Simulation summary

TiSi₃C₄ (Amm2, orthorhombic)
functional: MACE-MPA-0 (machine-learned potential)
G_VRH: 83.77 GPa
aggregate Young's modulus Y (VRH): 218.5 GPa
Hill-averaged Poisson ratio: 0.304
longitudinal wave velocity of the polycrystalline aggregate: 9.440 km s⁻¹
polycrystalline transverse sound velocity: 5.009 km s⁻¹
θD from the mean sound velocity: 744.9 K

ScPdLiAl (I-4m2, tetragonal)
functional: MACE-MPA-0 (machine-learned potential)
G_VRH: 43.78 GPa
aggregate Young's modulus Y (VRH): 111.4 GPa
elastic modulus C11: 114.6 GPa
elastic modulus C12: 65.16 GPa
elastic modulus C44: 64.18 GPa
Hill-averaged Poisson ratio: 0.273

Rb₂LiScH₆ (Fm-3m, cubic)
functional: MACE-MPA-0 (machine-learned potential)
G_VRH: 11.20 GPa
aggregate Young's modulus Y (VRH): 29.37 GPa
Hill-averaged Poisson ratio: 0.311
longitudinal wave velocity of the polycrystalline aggregate: 4.023 km s⁻¹
polycrystalline transverse sound velocity: 2.107 km s⁻¹
θD from the mean sound velocity: 284.1 K

NaCrF₆ (Fm-3m, cubic)
functional: PET-OMat-S (machine-learned potential)
G_VRH: 9.77 GPa
aggregate Young's modulus Y (VRH): 25.58 GPa
elastic modulus C11: 52.65 GPa
elastic modulus C12: 7.26 GPa
elastic modulus C44: 5.10 GPa
Hill-averaged Poisson ratio: 0.310

Hf₄IrNi₃ (R-3m, rhombohedral)
functional: MACE-MPA-0 (machine-learned potential)
G_VRH: 36.68 GPa
aggregate Young's modulus Y (VRH): 102.2 GPa
elastic modulus C11: 210.4 GPa
elastic modulus C12: 138.5 GPa
elastic modulus C13: 129.8 GPa
elastic modulus C33: 220.2 GPa

Fe₈PtNi (P3m1, trigonal)
functional: PET-OMat-S (machine-learned potential)
G_VRH: 68.28 GPa
aggregate Young's modulus Y (VRH): 178.9 GPa
elastic modulus C11: 318.5 GPa
elastic modulus C12: 151.6 GPa
elastic modulus C13: 55.42 GPa
elastic modulus C33: 275.4 GPa

CoNiHf3Si4 (Cm)
functional: PET-OMat-S (machine-learned potential)
G_VRH: 61.82 GPa
aggregate Young's modulus Y (VRH): 164.7 GPa
Hill-averaged Poisson ratio: 0.333
longitudinal wave velocity of the polycrystalline aggregate: 5.132 km s⁻¹
polycrystalline transverse sound velocity: 2.571 km s⁻¹
θD from the mean sound velocity: 347.4 K

KLaCl₄ (P4/mmm, tetragonal)
functional: LDA+SOC
G_VRH: 16.24 GPa
aggregate Young's modulus Y (VRH): 42.39 GPa
elastic modulus C11: 70.04 GPa
elastic modulus C12: 38.11 GPa
elastic modulus C13: 18.84 GPa

VNb₂CN₂ (P-3m1, trigonal)
functional: MACE-MPA-0 (machine-learned potential)
G_VRH: 132.9 GPa
aggregate Young's modulus Y (VRH): 342.9 GPa
elastic modulus C11: 444.8 GPa
elastic modulus C12: 202.4 GPa
elastic modulus C13: 195.7 GPa
elastic modulus C33: 383.4 GPa

BaCdZnBi₂ (Cmc2₁, orthorhombic)
functional: MACE-MPA-0 (machine-learned potential)
G_VRH: 9.82 GPa
aggregate Young's modulus Y (VRH): 26.74 GPa
Hill-averaged Poisson ratio: 0.362
longitudinal wave velocity of the polycrystalline aggregate: 2.468 km s⁻¹
polycrystalline transverse sound velocity: 1.148 km s⁻¹
θD from the mean sound velocity: 120.4 K

Cs₂Sb₂TeSe₃ (P1, triclinic)
functional: PET-OMat-S+D3(BJ) (machine-learned potential)
G_VRH: 4.50 GPa
aggregate Young's modulus Y (VRH): 11.82 GPa
Hill-averaged Poisson ratio: 0.312
longitudinal wave velocity of the polycrystalline aggregate: 1.929 km s⁻¹
polycrystalline transverse sound velocity: 1.008 km s⁻¹
θD from the mean sound velocity: 97.43 K

Al2Se3S2 (Cm), on the lattice of Ga2Se3S2
functional: r2SCAN
G_VRH: 23.90 GPa
aggregate Young's modulus Y (VRH): 53.32 GPa
Hill-averaged Poisson ratio: 0.115
longitudinal wave velocity of the polycrystalline aggregate: 3.948 km s⁻¹
polycrystalline transverse sound velocity: 2.604 km s⁻¹